Calculations on InGaAlP3 in Cm, #8 with PET-OMat-S+D3(BJ) (machine-learned potential) yield a formation enthalpy of -0.38 eV per atom.
Calculations on CuAgTl2Sn4P8 in C2, #5 with PBE (remark: doubtful: it includes the strain energy of another functional's geometry) yield a formation enthalpy of 0.01 eV per atom.